Relaxed structures from a DFT study of RuCl4 adsorbed on Al-terminated RuAl(100) precovered with 14.9 Al per nm²

They can include metastable forms and reference structures, such as a clean host or a free molecule. Learned potentials proposed many of the starting structures, and made any amorphous part.

A slab (Al64Cl4Ru37), relaxed in rev-vdW-DF2 with the first 48 atoms held:
105
Lattice="10.7907 0 0 -4.1503 9.9606 0 0 0 27.5" pbc="T T F"
Al 0 0 6
Al 4.15 0.83 6
Al 8.3 1.66 6
Al 1.66 2.49 6
Al 5.81 3.32 6
Al -0.83 4.15 6
Al 3.32 4.98 6
Al 7.471 5.81 6
Al 0.83 6.64 6
Al 4.98 7.471 6
Al -1.66 8.3 6
Al 2.49 9.131 6
Ru 2.075 0.415 7.496
Ru 6.225 1.245 7.496
Ru -0.415 2.075 7.496
Ru 3.735 2.905 7.496
Ru 7.886 3.735 7.496
Ru 1.245 4.565 7.496
Ru 5.395 5.395 7.496
Ru -1.245 6.225 7.496
Ru 2.905 7.056 7.496
Ru 7.055 7.886 7.496
Ru 0.415 8.716 7.496
Ru 4.565 9.546 7.496
Al 0 0 8.993
Al 4.15 0.83 8.993
Al 8.3 1.66 8.993
Al 1.66 2.49 8.993
Al 5.81 3.32 8.993
Al -0.83 4.15 8.993
Al 3.32 4.98 8.993
Al 7.471 5.81 8.993
Al 0.83 6.64 8.993
Al 4.98 7.471 8.993
Al -1.66 8.3 8.993
Al 2.49 9.131 8.993
Ru 2.075 0.415 10.489
Ru 6.225 1.245 10.489
Ru -0.415 2.075 10.489
Ru 3.735 2.905 10.489
Ru 7.886 3.735 10.489
Ru 1.245 4.565 10.489
Ru 5.395 5.395 10.489
Ru -1.245 6.225 10.489
Ru 2.905 7.056 10.489
Ru 7.055 7.886 10.489
Ru 0.415 8.716 10.489
Ru 4.565 9.546 10.489
Al -0.801 4.114 11.944
Al 0.884 6.608 11.937
Al -1.711 8.343 11.949
Al -0.003 0.005 12.003
Al 4.115 0.86 11.952
Al 8.328 1.637 11.958
Al 1.66 2.493 12
Al 5.777 3.341 11.96
Al 3.332 4.978 12.012
Al 7.415 5.829 11.962
Al 4.982 7.462 12.011
Al 2.538 9.109 11.952
Ru -1.241 6.235 13.338
Ru 6.231 1.212 13.431
Ru 7.878 3.739 13.434
Ru 0.413 8.698 13.366
Ru 2.069 0.422 13.601
Ru -0.426 2.084 13.575
Ru 3.733 2.898 13.586
Ru 1.241 4.583 13.591
Ru 2.9 7.06 13.579
Ru 7.067 7.898 13.591
Ru 4.578 9.528 13.598
Ru 5.405 5.409 13.654
Al 5.87 3.239 14.737
Al -0.911 4.239 14.736
Al 4.23 0.727 14.755
Al 8.243 1.679 14.772
Al 7.597 5.811 14.796
Al 0.728 6.708 14.761
Al -1.562 8.228 14.785
Al 2.412 9.138 14.796
Al 10.777 0.011 14.929
Al 1.636 2.519 14.898
Al 3.301 4.995 14.933
Al 4.978 7.483 14.955
Al 2.224 0.39 16.472
Al 3.91 2.75 16.532
Al 1.046 4.69 16.538
Al 7.81 3.683 16.627
Al 5.568 5.213 16.551
Al 6.187 1.181 16.75
Al -0.65 2.312 16.673
Al 7.339 7.825 16.712
Al -1.329 6.052 16.843
Al 2.557 7.227 16.809
Al 4.349 9.688 16.793
Al 0.17 8.627 16.962
Al 1.699 2.548 18.021
Al 3.294 4.908 18.006
Al 5.025 7.356 18.034
Al 0.085 0.152 18.064
Cl -2.135 5.775 19.043
Cl -0.874 8.735 19.131
Ru -3.184 7.941 19.211
Cl 5.584 7 20.171
Cl 0.249 0.007 20.313

A slab (Al64Cl4Ru37), relaxed in rev-vdW-DF2 with the first 48 atoms held:
105
Lattice="10.7907 0 0 -4.1503 9.9606 0 0 0 27.5" pbc="T T F"
Al 0 0 6
Al 4.15 0.83 6
Al 8.3 1.66 6
Al 1.66 2.49 6
Al 5.81 3.32 6
Al -0.83 4.15 6
Al 3.32 4.98 6
Al 7.471 5.81 6
Al 0.83 6.64 6
Al 4.98 7.471 6
Al -1.66 8.3 6
Al 2.49 9.131 6
Ru 2.075 0.415 7.496
Ru 6.225 1.245 7.496
Ru -0.415 2.075 7.496
Ru 3.735 2.905 7.496
Ru 7.886 3.735 7.496
Ru 1.245 4.565 7.496
Ru 5.395 5.395 7.496
Ru -1.245 6.225 7.496
Ru 2.905 7.056 7.496
Ru 7.055 7.886 7.496
Ru 0.415 8.716 7.496
Ru 4.565 9.546 7.496
Al 0 0 8.993
Al 4.15 0.83 8.993
Al 8.3 1.66 8.993
Al 1.66 2.49 8.993
Al 5.81 3.32 8.993
Al -0.83 4.15 8.993
Al 3.32 4.98 8.993
Al 7.471 5.81 8.993
Al 0.83 6.64 8.993
Al 4.98 7.471 8.993
Al -1.66 8.3 8.993
Al 2.49 9.131 8.993
Ru 2.075 0.415 10.489
Ru 6.225 1.245 10.489
Ru -0.415 2.075 10.489
Ru 3.735 2.905 10.489
Ru 7.886 3.735 10.489
Ru 1.245 4.565 10.489
Ru 5.395 5.395 10.489
Ru -1.245 6.225 10.489
Ru 2.905 7.056 10.489
Ru 7.055 7.886 10.489
Ru 0.415 8.716 10.489
Ru 4.565 9.546 10.489
Al 8.354 1.628 11.937
Al 5.759 3.363 11.949
Al 2.52 9.094 11.944
Al 4.095 0.849 11.961
Al 1.661 2.482 12.011
Al -0.782 4.128 11.952
Al 3.318 4.985 12.004
Al 7.435 5.84 11.952
Al 0.857 6.617 11.958
Al 4.98 7.474 12
Al -1.693 8.321 11.96
Al -4.139 9.958 12.012
Ru 6.229 1.254 13.337
Ru 7.883 3.718 13.366
Ru -1.24 6.193 13.432
Ru 0.408 8.719 13.434
Ru -0.421 2.08 13.579
Ru 3.746 2.917 13.591
Ru 1.258 4.548 13.598
Ru 5.389 5.402 13.6
Ru 2.895 7.065 13.576
Ru 7.054 7.878 13.586
Ru 4.561 9.563 13.592
Ru 2.085 0.429 13.653
Al -1.601 8.221 14.736
Al 2.409 9.219 14.736
Al 4.277 0.83 14.796
Al 8.197 1.728 14.76
Al 5.908 3.248 14.785
Al -0.908 4.158 14.796
Al 7.549 5.707 14.755
Al 0.773 6.66 14.772
Al 10.772 0.015 14.933
Al 3.307 4.991 14.93
Al 4.957 7.499 14.899
Al 1.657 2.502 14.955
Al 5.543 5.368 16.474
Al 7.231 7.73 16.532
Al 4.367 9.67 16.538
Al 2.248 0.233 16.551
Al 0.34 8.662 16.627
Al 4.018 2.84 16.711
Al -1.283 6.163 16.747
Al 2.672 7.291 16.675
Al 6.141 1.07 16.847
Al -0.759 2.244 16.801
Al 1.027 4.706 16.794
Al 7.645 3.647 16.957
Al 1.704 2.374 18.036
Al 5.02 7.528 18.021
Al 6.616 9.889 18.005
Al 3.403 5.127 18.062
Cl 5.339 0.792 19.047
Cl 6.603 3.752 19.125
Ru 4.29 2.96 19.21
Cl 2.272 2.017 20.171
Cl 3.574 4.986 20.312

A slab (Al64Cl4Ru37), relaxed in rev-vdW-DF2 with the first 48 atoms held:
105
Lattice="10.7907 0 0 -4.1503 9.9606 0 0 0 27.5" pbc="T T F"
Al 0 0 6
Al 4.15 0.83 6
Al 8.3 1.66 6
Al 1.66 2.49 6
Al 5.81 3.32 6
Al -0.83 4.15 6
Al 3.32 4.98 6
Al 7.471 5.81 6
Al 0.83 6.64 6
Al 4.98 7.471 6
Al -1.66 8.3 6
Al 2.49 9.131 6
Ru 2.075 0.415 7.496
Ru 6.225 1.245 7.496
Ru -0.415 2.075 7.496
Ru 3.735 2.905 7.496
Ru 7.886 3.735 7.496
Ru 1.245 4.565 7.496
Ru 5.395 5.395 7.496
Ru -1.245 6.225 7.496
Ru 2.905 7.056 7.496
Ru 7.055 7.886 7.496
Ru 0.415 8.716 7.496
Ru 4.565 9.546 7.496
Al 0 0 8.993
Al 4.15 0.83 8.993
Al 8.3 1.66 8.993
Al 1.66 2.49 8.993
Al 5.81 3.32 8.993
Al -0.83 4.15 8.993
Al 3.32 4.98 8.993
Al 7.471 5.81 8.993
Al 0.83 6.64 8.993
Al 4.98 7.471 8.993
Al -1.66 8.3 8.993
Al 2.49 9.131 8.993
Ru 2.075 0.415 10.489
Ru 6.225 1.245 10.489
Ru -0.415 2.075 10.489
Ru 3.735 2.905 10.489
Ru 7.886 3.735 10.489
Ru 1.245 4.565 10.489
Ru 5.395 5.395 10.489
Ru -1.245 6.225 10.489
Ru 2.905 7.056 10.489
Ru 7.055 7.886 10.489
Ru 0.415 8.716 10.489
Ru 4.565 9.546 10.489
Al 7.426 5.823 11.944
Al 0.889 6.61 11.949
Al -1.71 8.337 11.937
Al 10.784 0.01 12.012
Al 4.112 0.866 11.952
Al 8.332 1.637 11.96
Al 1.652 2.488 12.011
Al 5.779 3.336 11.958
Al -0.792 4.106 11.962
Al 3.326 4.98 12.003
Al 4.983 7.472 12
Al 2.531 9.11 11.952
Ru -1.239 6.233 13.338
Ru 6.193 1.237 13.432
Ru 7.891 3.729 13.435
Ru 0.4 8.707 13.366
Ru 2.082 0.412 13.579
Ru 3.713 2.91 13.596
Ru 1.252 4.58 13.59
Ru 5.408 5.389 13.574
Ru 2.914 7.052 13.601
Ru 7.073 7.888 13.592
Ru 4.559 9.541 13.587
Ru -0.406 2.089 13.655
Al 8.202 1.684 14.737
Al 7.582 5.769 14.737
Al 4.187 0.762 14.796
Al 5.848 3.275 14.773
Al -0.877 4.268 14.796
Al 0.725 6.703 14.785
Al -1.558 8.232 14.761
Al 2.364 9.164 14.755
Al 3.336 4.971 14.93
Al 5.016 7.458 14.899
Al -4.128 9.949 14.933
Al 1.674 2.493 14.955
Al 2.824 7.183 16.472
Al 7.247 7.751 16.539
Al 4.355 9.647 16.53
Al -0.65 2.166 16.551
Al 7.867 3.647 16.628
Al 6.183 1.185 16.749
Al 1.079 4.804 16.713
Al 5.704 5.268 16.678
Al 2.368 0.161 16.807
Al 3.952 2.76 16.799
Al -1.372 6.084 16.841
Al 0.428 8.458 16.963
Al 1.537 2.486 18.034
Al 5.018 7.53 18.021
Al 6.583 9.911 18.007
Al 3.423 5.118 18.062
Cl -1.315 5.233 19.042
Cl 0.931 7.535 19.13
Ru 1.088 5.096 19.212
Cl 0.989 2.869 20.17
Cl 3.234 5.208 20.314

A slab (Al64Cl4Ru37), relaxed in rev-vdW-DF2 with the first 48 atoms held:
105
Lattice="10.7907 0 0 -4.1503 9.9606 0 0 0 27.5" pbc="T T F"
Al 0 0 6
Al 4.15 0.83 6
Al 8.3 1.66 6
Al 1.66 2.49 6
Al 5.81 3.32 6
Al -0.83 4.15 6
Al 3.32 4.98 6
Al 7.471 5.81 6
Al 0.83 6.64 6
Al 4.98 7.471 6
Al -1.66 8.3 6
Al 2.49 9.131 6
Ru 2.075 0.415 7.496
Ru 6.225 1.245 7.496
Ru -0.415 2.075 7.496
Ru 3.735 2.905 7.496
Ru 7.886 3.735 7.496
Ru 1.245 4.565 7.496
Ru 5.395 5.395 7.496
Ru -1.245 6.225 7.496
Ru 2.905 7.056 7.496
Ru 7.055 7.886 7.496
Ru 0.415 8.716 7.496
Ru 4.565 9.546 7.496
Al 0 0 8.993
Al 4.15 0.83 8.993
Al 8.3 1.66 8.993
Al 1.66 2.49 8.993
Al 5.81 3.32 8.993
Al -0.83 4.15 8.993
Al 3.32 4.98 8.993
Al 7.471 5.81 8.993
Al 0.83 6.64 8.993
Al 4.98 7.471 8.993
Al -1.66 8.3 8.993
Al 2.49 9.131 8.993
Ru 2.075 0.415 10.489
Ru 6.225 1.245 10.489
Ru -0.415 2.075 10.489
Ru 3.735 2.905 10.489
Ru 7.886 3.735 10.489
Ru 1.245 4.565 10.489
Ru 5.395 5.395 10.489
Ru -1.245 6.225 10.489
Ru 2.905 7.056 10.489
Ru 7.055 7.886 10.489
Ru 0.415 8.716 10.489
Ru 4.565 9.546 10.489
Al 4.114 0.839 11.934
Al 5.786 3.355 11.944
Al -1.678 8.309 11.947
Al 10.765 0.005 12.005
Al 8.357 1.636 11.964
Al 1.63 2.508 11.998
Al -0.791 4.125 11.976
Al 3.315 4.993 11.994
Al 7.45 5.828 11.95
Al 0.863 6.623 11.968
Al 4.984 7.47 12.005
Al 2.523 9.089 11.957
Ru 6.2 1.233 13.343
Ru 7.885 3.722 13.429
Ru -1.223 6.246 13.434
Ru 2.07 0.429 13.461
Ru 3.731 2.908 13.509
Ru 0.409 8.74 13.473
Ru 1.264 4.543 13.63
Ru 5.402 5.38 13.596
Ru 2.911 7.053 13.576
Ru 7.064 7.883 13.565
Ru 4.571 9.537 13.623
Ru -0.416 2.058 13.716
Al 7.556 5.765 14.724
Al 4.157 0.84 14.813
Al 8.133 1.683 14.754
Al 5.842 3.215 14.774
Al -0.892 4.228 14.775
Al 0.795 6.687 14.779
Al -1.618 8.347 14.776
Al 2.417 9.2 14.769
Al 1.733 2.405 14.949
Al 3.347 4.972 14.903
Al 4.982 7.46 14.928
Al -4.051 9.912 14.961
Al -0.673 2.143 16.526
Al 5.644 5.284 16.574
Al 7.285 7.678 16.569
Al 4.404 9.672 16.551
Al 3.883 2.853 16.719
Al 7.897 3.761 16.688
Al 1.156 4.67 16.662
Al -1.189 6.258 16.658
Al 2.698 7.208 16.746
Al 0.421 8.727 16.733
Al 6.184 1.255 16.767
Al 1.515 2.155 17.949
Al -4.028 9.836 17.893
Al 5.052 7.534 18.061
Al 3.586 5.075 18.26
Al 3.266 0.179 18.589
Cl 5.9 1.8 19.042
Ru 3.618 2.63 19.143
Cl 1.404 3.137 19.994
Cl 4.304 4.731 20.39
Cl -1.022 8.946 20.372

A slab (Al64Cl4Ru37), relaxed in rev-vdW-DF2 with the first 48 atoms held:
105
Lattice="10.7907 0 0 -4.1503 9.9606 0 0 0 27.5" pbc="T T F"
Al 0 0 6
Al 4.15 0.83 6
Al 8.3 1.66 6
Al 1.66 2.49 6
Al 5.81 3.32 6
Al -0.83 4.15 6
Al 3.32 4.98 6
Al 7.471 5.81 6
Al 0.83 6.64 6
Al 4.98 7.471 6
Al -1.66 8.3 6
Al 2.49 9.131 6
Ru 2.075 0.415 7.496
Ru 6.225 1.245 7.496
Ru -0.415 2.075 7.496
Ru 3.735 2.905 7.496
Ru 7.886 3.735 7.496
Ru 1.245 4.565 7.496
Ru 5.395 5.395 7.496
Ru -1.245 6.225 7.496
Ru 2.905 7.056 7.496
Ru 7.055 7.886 7.496
Ru 0.415 8.716 7.496
Ru 4.565 9.546 7.496
Al 0 0 8.993
Al 4.15 0.83 8.993
Al 8.3 1.66 8.993
Al 1.66 2.49 8.993
Al 5.81 3.32 8.993
Al -0.83 4.15 8.993
Al 3.32 4.98 8.993
Al 7.471 5.81 8.993
Al 0.83 6.64 8.993
Al 4.98 7.471 8.993
Al -1.66 8.3 8.993
Al 2.49 9.131 8.993
Ru 2.075 0.415 10.489
Ru 6.225 1.245 10.489
Ru -0.415 2.075 10.489
Ru 3.735 2.905 10.489
Ru 7.886 3.735 10.489
Ru 1.245 4.565 10.489
Ru 5.395 5.395 10.489
Ru -1.245 6.225 10.489
Ru 2.905 7.056 10.489
Ru 7.055 7.886 10.489
Ru 0.415 8.716 10.489
Ru 4.565 9.546 10.489
Al 5.784 3.338 11.943
Al -1.688 8.319 11.943
Al 10.774 0.011 12.008
Al 4.131 0.854 11.952
Al 8.361 1.62 11.979
Al 1.653 2.499 11.994
Al -0.794 4.128 11.963
Al 3.314 4.984 11.999
Al 7.441 5.819 11.952
Al 0.852 6.626 11.955
Al 4.969 7.474 11.994
Al 2.524 9.106 11.963
Ru 6.257 1.253 13.397
Ru 7.891 3.703 13.397
Ru -1.268 6.24 13.436
Ru 0.393 8.732 13.436
Ru 2.083 0.427 13.53
Ru 7.047 7.874 13.53
Ru -0.416 2.08 13.646
Ru 3.766 2.911 13.572
Ru 1.244 4.576 13.575
Ru 5.401 5.365 13.572
Ru 2.895 7.052 13.575
Ru 4.56 9.545 13.646
Al 4.229 0.808 14.779
Al 1.722 2.496 14.841
Al 5.921 3.247 14.784
Al -0.932 4.225 14.76
Al 7.521 5.746 14.779
Al 0.747 6.696 14.757
Al 4.999 7.411 14.841
Al -1.65 8.293 14.773
Al 2.382 9.196 14.76
Al 3.308 4.989 14.942
Al -4.112 9.935 14.904
Al 8.221 1.713 14.985
Al -0.394 2.261 16.485
Al 4.402 9.454 16.485
Al 3.962 2.821 16.611
Al 0.995 4.697 16.61
Al 5.56 5.219 16.611
Al 2.687 7.236 16.61
Al -1.296 6.281 16.69
Al 0.344 8.741 16.69
Al 2.105 0.326 16.753
Al 7.149 7.892 16.753
Al 6.105 1.138 16.901
Al 7.938 3.888 16.901
Ru 8.413 1.585 17.719
Al 3.26 5.021 18.023
Al 10.523 0.178 18.201
Al 1.79 2.646 18.191
Al 4.887 7.291 18.192
Cl 6.378 0.806 19.127
Cl 8.349 3.763 19.126
Cl 1.438 2.418 20.287
Cl 4.961 7.703 20.288
